First-principles data

O$_2$Pt [C2/m]
functional: r²SCAN
calculated lowest direct bandgap: 1.56 eV

full-Heusler AlCo$_2$Mn
functional: r²SCAN
current spin polarization P (majority minus minority): 50 %

AlCdLi$_2$ [F-43m]
functional: PBEsol
calculated band-gap energy: 0.0 eV

Cr$_3$S$_2$ScSe$_4$ [P-1]
functional: r2SCAN, averaged at 300 K
average effective mass of holes: 0.57 mₑ

AsPoTh [P4/nmm]
functional: r2SCAN+rVV10
crystal density: 10.01 g/cc
cohesive energy of the solid: 5.01 eV/atom
density of states at the Fermi level: 0.213 per eV per atom

AsMg$_3$Sb [R-3]
functional: r2SCAN with independent particles and r2SCAN's gap, where absorption reaches 1 per μm
E(α = 1 μm⁻¹): 1.64 eV

BaIn$_2$PbTl [I-4m2]
functional: r²SCAN
formation energy per atom: -0.4 eV/atom

Cd$_2$O$_3$Sr [R3m], start: r²SCAN
functional: derived from G0W0@r2SCAN
calculated absolute offset of the G₀W₀ energy gap E$_g$ from 2.3 eV: 0.18 eV

Cl$_6$GaSb [P2$_1$/c], window: 120 400
functional: r2SCAN+rVV10
position of the strongest Raman peak between 120 and 400 cm⁻¹: 355 cm-1
scattering efficiency S of the strongest band at Raman shifts from 120 to 400 cm⁻¹: 255.5 10⁻⁹ per cm and steradian
differential Raman cross-section per unit volume summed over all non-LO lines between 120 and 400 cm⁻¹: 995.2 10⁻⁹ per cm and steradian
fraction of the full spectrum's integrated Raman intensity due to the strongest line from 120 to 400 cm⁻¹: 18 %
highest Γ-point phonon frequency without LO–TO splitting: 405 cm-1

KNbO$_3$ [P6$_3$/mmc]
functional: HSE06
calculated band-gap energy: 2.9 eV

rock-salt PbTe [Fm-3m]
functional: PBEsol
calculated lowest direct bandgap: 0.65 eV
experimental value: smallest direct gap 0.32 eV (rocksalt, 300 K)

HgIn$_2$Se$_2$ [P-6m2], gap: HSE06, wavelength: 589, thickness: 500
functional: HSE06 (with r2SCAN's spin-orbit coupling added)
calculated SOC-corrected band gap: 1.25 eV
calculated offset of the smallest direct gap above the band gap in the presence of spin-orbit interaction: 0.00 eV

Ge$_2$Na$_2$O$_7$Sn$_2$ [P321]
functional: r²SCAN
magnetization M: 0.0 μ_B/atom

Br$_4$NaSb [Pnna]
functional: r2SCAN+rVV10 with independent particles and HSE06's gap
ion-clamped dielectric constant within the independent-particle approximation (IPA): 4.69
ν$_d$: 10.2
polarization-dependent absorption edge shift: 0.17 eV
optical absorption coefficient α at 589 nm: 0.00 per μm

K2TiH6 [Fm-3m]
functional: r²SCAN
calculated absorption onset relative to the band gap: 0.12 eV

BaBeSn$_3$ [Pm-3m]
functional: r²SCAN
width of the spectral range with hyperbolic behavior: 0.00 eV
C* value in CIELAB colour space: 7
CIE L*: 90
CIE a*: 1
b*: 7
minimum plasma energy over polarizations: 6.36 eV

Ge$_2$K$_2$O$_7$Sn$_2$ [P-3m1]
functional: r²SCAN
calculated Kane energy E$_P$ of the lowest direct interband transition: 1.83 eV

Cs$_2$I$_6$Ni [I4/mmm]
functional: HSE06 with spin-orbit coupling
calculated band-gap energy: 0.8 eV

Cl$_2$FGeRb [Cm]
functional: r2SCAN+rVV10
static k value: 8

RaSnS2 [P-1]
functional: r2SCAN+rVV10
formation energy per atom: -1.4 eV/atom

AlSe$_2$Tl [I4/mcm]
functional: r²SCAN
effective mass of electrons: 0.29 mₑ

CeLi$_2$N$_2$ [P-3m1]
functional: r²SCAN
formation energy per atom: -1.1 eV/atom

Li9Cr2F15 [C2/m]
functional: r2SCAN+U
remark: the magnetic order is undecided
maximum magnetic moment on an individual atom: 2.40 μ_B
saturation magnetisation μ_0M_s: 0.29 T
magnetic energy difference ΔE = E$_{other}$ − E$_{FM}$ (lowest-energy other order): 0.0 meV per magnetic atom

I$_6$PSb [R3]
functional: r2SCAN+rVV10
formation energy per atom: -0.2 eV/atom